First-principles data

Crystal & System & Method & Remark & Result \\
\hline
amorphous InGaZnO4 (cooled at 3 K/ps) & O atom (bonded to 2 In and 2 Zn; to 3 In and 1 Zn without the defect; 2.64 Å from the defect) at interstitial H (charge +1; as a hydroxyl; nearest metals Ga at 2.4 Å, Zn at 2.5 Å, In at 2.9 Å, Zn at 3.0 Å and Ga at 3.3 Å) & r2SCAN & such values missed their lab check; a learned potential made the glass & ¹⁷O NMR quadrupolar coupling parameter C_Q 3.18 MHz; η$_{Q}$ 0.87 \\
amorphous In-Ga-Zn oxide (In:Ga:Zn = 3:2:1) & O atom (bonded to 4 In; 2.77 Å from the defect) at an O vacancy holding one H (charge +1; as H on metal; the missing O was bonded to 3 In; nearest metals In at 2.0 Å, In at 2.5 Å, In at 3.2 Å, In at 3.3 Å and Ga at 3.5 Å) & LAK on r2SCAN geometries & such values missed their lab check; a learned potential made the glass & ¹⁷O NMR quadrupolar coupling parameter C_Q -2.45 MHz \\
amorphous indium gallium zinc oxide with an atomic ratio of In:Ga:Zn = 1:4:1 & O atom (bonded to 2 Ga and 1 Zn at 1.82 to 1.93 Å), pristine structure from quench run 6 & LAK on r2SCAN geometries & such values missed their lab check; a learned potential made the glass & ¹⁷O NMR quadrupolar coupling parameter C_Q 5.59 MHz \\
amorphous indium gallium zinc oxide with an atomic ratio of In:Ga:Zn = 2:3:1 & O atom (bonded to 1 Ga and 2 Zn; 2.90 Å from the defect) at interstitial H (charge -1; as a hydroxyl; nearest metals Ga at 2.3 Å, In at 2.8 Å, In at 2.8 Å, In at 2.9 Å and Ga at 2.9 Å) & r2SCAN & such values missed their lab check; a learned potential made the glass; metals trap two of the electrons, and in HSE06 such forms are almost never as stable as charge +1; includes a lasting rearrangement of the glass & ¹⁷O NMR quadrupolar coupling parameter C_Q 4.47 MHz; η$_{Q}$ 0.64 \\
amorphous In-Ga-O with In:Ga = 1:5 & O atom (bonded to 3 Ga at 1.86 to 1.89 Å), pristine structure from quench run 7 & r2SCAN with semicore states & such values missed their lab check; a learned potential made the glass & ¹⁷O NMR quadrupolar coupling parameter C_Q 4.46 MHz \\
amorphous indium gallium zinc oxide with an atomic ratio of In:Ga:Zn = 2:1:3 & O atom (bonded to 1 In and 3 Zn; 3.44 Å from the defect) at an O vacancy (charge +2; the missing O was bonded to 2 Ga and 2 Zn; nearest metals Ga at 2.1 Å, Zn at 2.2 Å, Zn at 2.4 Å, Ga at 2.4 Å and Zn at 3.2 Å) & r2SCAN & such values missed their lab check; a learned potential made the glass; the sign means little, as η is near 1 & ¹⁷O NMR quadrupolar coupling parameter C_Q 1.23 MHz; η$_{Q}$ 0.91 \\
amorphous In-Ga oxide (In:Ga = 1:2) & O atom (bonded to 1 In and 2 Ga at 1.83 to 2.12 Å) (the higher in coupling of 2 such), defect-free, quenched sample 3 & r2SCAN with semicore states & such values missed their lab check; a learned potential made the glass & ¹⁷O NMR quadrupolar coupling parameter C_Q 4.86 MHz \\
amorphous In-Ga oxide (In:Ga = 2:1) & O atom (bonded to 2 In and 2 Ga; 2.51 Å from the defect) at an O vacancy holding one H (charge +1; as H on metal; the missing O was bonded to 2 In and 2 Ga; nearest metals In at 1.9 Å, Ga at 2.0 Å, In at 2.1 Å, Ga at 2.9 Å and Ga at 3.6 Å) & LAK on r2SCAN geometries & such values missed their lab check; a learned potential made the glass; includes a lasting rearrangement of the glass & ¹⁷O NMR quadrupolar coupling parameter C_Q 1.05 MHz \\
amorphous Ga-Zn oxide (Ga:Zn = 5:1) & O atom (bonded to 3 Ga; 3.12 Å from the defect) at an O vacancy (charge +2; the missing O was bonded to 3 Ga; nearest metals Ga at 2.2 Å, Ga at 2.3 Å, Ga at 2.4 Å, Ga at 2.9 Å and Ga at 3.3 Å) & LAK on r2SCAN geometries & such values missed their lab check; a learned potential made the glass & ¹⁷O NMR quadrupolar coupling parameter C_Q 4.97 MHz \\
amorphous Ga-Zn-O with Ga:Zn = 1:2 & O atom (bonded to 5 Zn; to 4 Zn without the defect; 2.49 Å from the defect) at interstitial H (charge -1; as H on metal; nearest metals Zn at 1.6 Å, Zn at 1.7 Å, Zn at 2.0 Å, Zn at 2.7 Å and Zn at 3.4 Å) & r2SCAN & such values missed their lab check; a learned potential made the glass; usually not the lowest form at this charge; the sign means little, as η is near 1 & ¹⁷O NMR quadrupolar coupling parameter C_Q -1.21 MHz; η$_{Q}$ 0.95 \\
amorphous Ga-Zn-O with Ga:Zn = 2:1 & O atom (bonded to 2 Ga and 1 Zn; 2.79 Å from the defect) at an O vacancy holding one H (charge -1; as H on metal; the missing O was bonded to 2 Ga and 2 Zn; nearest metals Ga at 1.6 Å, Ga at 2.1 Å, Zn at 2.4 Å, Zn at 3.3 Å and Zn at 3.4 Å) & LAK on r2SCAN geometries & such values missed their lab check; a learned potential made the glass; metals trap two of the electrons; includes a lasting rearrangement of the glass & ¹⁷O NMR quadrupolar coupling parameter C_Q 4.63 MHz \\
amorphous Ga-Zn-O with Ga:Zn = 1:1 & O atom (bonded to 1 Ga and 2 Zn; 2.71 Å from the defect) at an O vacancy with one H 3.9 Å away (charge -1; as H on metal; the missing O was bonded to 3 Ga; the metals nearest to the vacant site are Ga at 1.3 Å, Ga at 1.5 Å, Zn at 1.8 Å, Zn at 3.2 Å and Zn at 3.3 Å) & r2SCAN & such values missed their lab check; a learned potential made the glass; metals trap two of the electrons & ¹⁷O NMR quadrupolar coupling parameter C_Q 4.70 MHz; η$_{Q}$ 0.37 \\
amorphous In-Zn-O with In:Zn = 2:1 & O atom (bonded to 2 In and 2 Zn; 3.11 Å from the defect) at an O vacancy holding two H (charge +2; as one H on metal and a hydroxyl; the missing O was bonded to 1 In and 2 Zn; nearest metals Zn at 1.7 Å, In at 2.1 Å, Zn at 2.5 Å, In at 3.4 Å and In at 3.5 Å) & LAK on r2SCAN geometries & such values missed their lab check; a learned potential made the glass; the sign means little, as η is near 1 & ¹⁷O NMR quadrupolar coupling parameter C_Q -1.93 MHz \\
amorphous In-Zn-O with In:Zn = 1:2 & O atom (bonded to 1 In and 3 Zn; 2.26 Å from the defect) at an O vacancy (charge +2; the missing O was bonded to 2 In and 2 Zn; nearest metals In at 2.4 Å, Zn at 2.5 Å, Zn at 2.7 Å, In at 2.8 Å and Zn at 2.9 Å) & r2SCAN & such values missed their lab check; a learned potential made the glass; includes a lasting rearrangement of the glass & ¹⁷O NMR quadrupolar coupling parameter C_Q -1.84 MHz; η$_{Q}$ 0.40 \\
amorphous In-Zn oxide (In:Zn = 5:1) & O atom (bonded to 3 In and 1 Zn; 3.21 Å from the defect) at interstitial H (charge +1; as a hydroxyl; nearest metals Zn at 2.5 Å, In at 2.6 Å, In at 2.6 Å, In at 3.0 Å and Zn at 3.2 Å) & HSE06 on r2SCAN geometries & such values missed their lab check; a learned potential made the glass & ¹⁷O NMR quadrupolar coupling parameter C_Q 2.39 MHz \\
amorphous In-Zn-O with In:Zn = 1:3 & O atom (bonded to 1 In and 3 Zn at 1.92 to 2.43 Å), pristine structure from quench run 6 & LAK on r2SCAN geometries & such values missed their lab check; a learned potential made the glass & ¹⁷O NMR quadrupolar coupling parameter C_Q 3.10 MHz \\
amorphous indium gallium zinc oxide with an atomic ratio of In:Ga:Zn = 3:1:1 & O atom (bonded to 2 In and 1 Zn; 2.91 Å from the defect) at an O vacancy (charge 0; the missing O was bonded to 3 In; nearest metals In at 1.7 Å, In at 1.9 Å, In at 2.0 Å, In at 3.6 Å and Zn at 3.7 Å) & LAK on r2SCAN geometries & such values missed their lab check; a learned potential made the glass & ¹⁷O NMR quadrupolar coupling parameter C_Q -4.62 MHz \\
amorphous indium gallium zinc oxide with an atomic ratio of In:Ga:Zn = 10:1:1 & O atom (bonded to 3 In and 1 Zn; 2.85 Å from the defect) at an O vacancy (charge +2; the missing O was bonded to 3 In and 1 Zn; nearest metals In at 2.0 Å, Zn at 2.2 Å, In at 2.2 Å, In at 2.9 Å and Zn at 3.1 Å) & HSE06 on r2SCAN geometries & such values missed their lab check; a learned potential made the glass; includes a lasting rearrangement of the glass & ¹⁷O NMR quadrupolar coupling parameter C_Q 3.24 MHz \\
amorphous In-Zn-O with In:Zn = 1:5 & O atom (bonded to 1 In and 3 Zn; 3.56 Å from the defect) at an O vacancy holding one H (charge -1; as H on metal; the missing O was bonded to 1 In and 3 Zn; nearest metals Zn at 1.6 Å, Zn at 1.9 Å, In at 2.1 Å, Zn at 2.5 Å and Zn at 3.1 Å) & HSE06 on r2SCAN geometries & such values missed their lab check; a learned potential made the glass; it may ionize in a larger cell; metals trap two of the electrons, and in HSE06 such forms are almost never as stable as charge +1; the sign means little, as η is near 1 & ¹⁷O NMR quadrupolar coupling parameter C_Q -4.13 MHz \\
amorphous indium gallium zinc oxide with an atomic ratio of In:Ga:Zn = 1:2:1 & O atom (of a hydroxyl; neighbours Zn at 2.06 Å (which has 4 O), In at 2.20 Å (6 O), In at 2.32 Å (6 O); H at 0.983 Å; 0.98 Å from the defect) at interstitial H (charge +1; as a hydroxyl; nearest metals Zn at 2.4 Å, Ga at 2.4 Å, In at 2.6 Å, In at 2.6 Å and In at 2.7 Å) & LAK on r2SCAN geometries & such values missed their lab check; a learned potential made the glass & ¹⁷O NMR quadrupolar coupling parameter C_Q -5.33 MHz; η$_{Q}$ 0.48 \\
amorphous indium gallium zinc oxide with an atomic ratio of In:Ga:Zn = 5:1:3 & O atom (of a hydroxyl; neighbours Zn at 2.05 Å (which has 5 O), In at 2.15 Å (5 O), In at 2.21 Å (5 O); H at 0.995 Å; 0.99 Å from the defect) at interstitial H (charge -1; as a hydroxyl; nearest metals In at 2.5 Å, In at 2.5 Å, Zn at 2.5 Å, In at 2.6 Å and In at 2.7 Å) & HSE06 on r2SCAN geometries & such values missed their lab check; a learned potential made the glass; it may ionize in a larger cell; metals trap two of the electrons, and in HSE06 such forms are almost never as stable as charge +1; includes a lasting rearrangement of the glass & ¹⁷O NMR quadrupolar coupling parameter C_Q -5.00 MHz; η$_{Q}$ 0.47 \\
amorphous In-Ga-Zn oxide (In:Ga:Zn = 1:3:6) & O atom (bonded to 1 Ga and 3 Zn at 1.85 to 2.45 Å), defect-free, quenched sample 8 & LAK on r2SCAN geometries & such values missed their lab check; a learned potential made the glass & ¹⁷O NMR quadrupolar coupling parameter C_Q 2.40 MHz \\